Simulation summary

Formula  Symmetry  System  experiment  Functional  Remark  Result
c-silicon  -  (0 0 1) slab, hydrogen-terminated film, 8.2 Å thick  bulk Si (diamond, Fd-3m): smallest direct gap = 3.4 eV (approximate)  HSE06@PBE  -  calculated lowest direct bandgap 2.145 eV
hafnium molybdenum nitride HfMoN2  P-6m2  Cr_Mo, on 1 of 9 sublattice sites  -  DFT (PBEsol)  doubtful  DOS within ~0.4 eV of EF 0.515 states/eV per atom; total magnetic moment per cell 2.497 Bohr magnetons; maximum local spin moment 1.956 Bohr magnetons
C3Si2  C2/m  -  -  DFT (PBEsol)  -  volume per atom 9.8 A^3/atom
Mg2Cd2ZnTe5  Cm  neutral Te vacancy (next to 1 Cd, 2 Mg and 1 Zn), 30-atom cell, from the pure elements  -  r2SCAN meta-GGA  -  energy of formation 3.31 eV
gallium aluminum phosphide Ga4AlP5  I-4  (1 0 0) slab, slab thickness = 17.4 Å  -  DFT (PBE)  -  calculated lowest direct bandgap 1.347 eV
titanium niobium nitride Ti2NbN3  Immm  (0 1 0) slab, slab thickness = 6.5 Å  -  DFT (PBE)  -  work function φ 2.87 eV
rock-salt titanium nitride  Fm-3m  (1 1 0) slab, slab thickness = 9.0 Å  TiN (Fm-3m): work function = 3.75 eV  DFT-LDA  -  work function φ 3.38 eV
indium gallium oxide InGaO3  R3c  Mo_In, 25% Mo substitution  -  r2SCAN meta-GGA  -  total magnetic moment per cell 2.976 Bohr magnetons; maximum local spin moment 2.443 Bohr magnetons